DFT results

| crystal | symmetry | case | theory | remark | result |
|---|---|---|---|---|---|
| Fe2TeSO8F2 | C2 | - | PBEsol | not the ground state; doubtful | unit cell dimension b 7.255 Å |
| TiSi | Cmmm | Sc$_\text{Ti}$ defect, 1-in-16 replacement | r2SCAN | doubtful | unit cell dimension b 4.144 Å |
| Sb3As5O12 | P1 | - | PBE+D3(BJ) | doubtful | unit cell dimension b 5.539 Å |
| Zr$_2$TiPdSi$_4$ | Pm | Ga$_\text{Si}$ defect (site 2 of 4), 25% Ga-doped | r2SCAN | - | unit cell dimension b 3.770 Å; average distance from the impurity site to the 9 nearest atoms 2.743 Å; change in average atomic volume 1.104 % |